DFT results

* CsK3I4 in #13: r²SCAN+rVV10 zz component of the Cs electric-field-gradient tensor in its principal axis system 1.32 ×10²¹ V/m², EFG asymmetry (Cs) 0.41, modulus of the cesium nuclear quadrupole coupling e²Qq/h 0.109 MHz, maximum cesium nuclear quadrupole resonance (NQR) frequency 0.023 MHz